Calculations on Hg₁₃Mn₂Li₂O₃ (No. 6) with DFT-r2SCAN yield a volume per atom of 21.6 Å3/atom.
With HSEsol, we obtain for LuBa₂O₃F (No. 62) a volume per atom of 17.5 Å3/atom.